According to r²SCAN, AuInLaMg in F-43m has a R at λ = 450 nm of 49 %, a R at λ = 550 nm of 59 %, a R at λ = 633 nm of 67 % and a R at λ = 650 nm of 68 %.
According to r²SCAN, Cu₃Hf₄Ir₂ in P-3m1 has an average QTAIM atomic volume of Hf of 13.9 Å3, an average QTAIM atomic volume of Ir of 25.3 Å3 and an average QTAIM atomic volume of Cu of 15.5 Å3.
At the r²SCAN level, K2ScTe3O12 in R-3m shows an EFG V_zz (K) of -0.09 ×10²¹ V/m², an asymmetry parameter η of the K EFG tensor of 0.00, a magnitude of the K quadrupole coupling constant of 0.133 MHz, a highest-frequency K NQR line of 0.067 MHz, an EFG V_zz (Sc) of -0.20 ×10²¹ V/m² and an asymmetry parameter η of the Sc EFG tensor of 0.00.
According to r²SCAN, PdPt₅Rh₄ in P4/mmm has a lightness (L*) of 90, a CIELAB a* of 0.00, a color parameter b* of 3 and a chroma in the CIE L*a*b* colour space of 3.
According to GW (G₀W₀@r2SCAN), SiH in P-3m1 has a calculated smallest direct band-gap energy E_g,dir of 3.45 eV, a QP renormalization factor Z_VBM of 0.77 and a spectral weight of the quasiparticle peak at the CBM of 0.79.
At the r²SCAN level, LaCuGaAl in R3m shows an imaginary part of the dielectric constant due to interband transitions at 3 eV of 13 and an imaginary part of the dielectric constant due to interband transitions at 5 eV of 8.9.
At the r2SCAN+rVV10 level, C₅H₇NO₅S in P2₁/c shows an energy above hull (E_hull) of 156 meV/atom, a cohesive energy of 4.68 eV per atom and a density of 1.83 g/cm^3.
At the r2SCAN+rVV10 level, Y2GaBi in Cmcm shows a lightness (L*) of 72, a CIELAB a* of -1, a color parameter b* of 4 and a chroma in the CIE L*a*b* colour space of 4.